With HSE06 on r2SCAN geometries, we obtain for InGaZnO₄ (R3m) containing 1.4×10²¹ cm⁻³ of Si_Zn defects (11.1% of Zn sites) (crystalline, Ga and Zn in distinct layers, ordered neutral dopants, lattice constants fixed at pristine r2SCAN values, SOC neglected) (remark: this method missed its lab check) an optical effective mass for E ∥ c (pure host, rigid bands, equal electron count) of 1.05 m₀ and an optical effective mass perpendicular to the c axis (undoped host, rigid bands, same electron concentration) of 0.514 m₀.
With DD-r2SCAN, we obtain for Pt on Hf's site in HfZrO4 [Pc] (net spin 0 μB at charge -2 and 1 μB at charge -3, in a metastable form at charge -2) (remark: it has rearranged away from the named sites; one charge is never the lowest (negative U); such values missed their lab check) a structural relaxation energy of the q = -2 state from the atomic positions of the q = -3 state of 1.82 eV, a Huang-Rhys parameter for charge state -2, from the relaxed geometry of charge state -3 of 42, an effective phonon energy at charge -2, -2/-3 configuration coordinate of 39 meV, a structural relaxation energy of the q = -3 state from the atomic positions of the q = -2 state of 1.78 eV, a Huang-Rhys parameter for charge state -3, from the relaxed geometry of charge state -2 of 59 and an effective phonon energy at charge -3, -2/-3 configuration coordinate of 27 meV.
Calculations on gaseous SF2Cl (name: chlorodifluorosulfur) with binary-encounter-Bethe (BEB) theory on Hartree-Fock orbitals with an ωB97M-V threshold yield a maximum total EI cross section of 7.62 Å².
With rev-vdW-DF2, we obtain for the reaction HCl* → Cl* + H* on Si-terminated CoSi2(111) precovered with 16.1 Si per nm² (surface cell area 1.12 nm²) a chlorine-hydrogen distance in the activated complex (bond being broken) of 1.54 Å, a modulus of the imaginary harmonic frequency of the transition structure on a rigid slab of 578 cm^-1, a net adsorbate charge at the transition state from Bader analysis of -0.28 e and a zero-point energy contribution to the forward activation barrier of -0.08 eV.